Within OFR2, Ge3Se5O (P1) is found to have a mixing enthalpy with respect to P3121 GeO2 and P3121 GeSe2 of 45.04 meV per atom.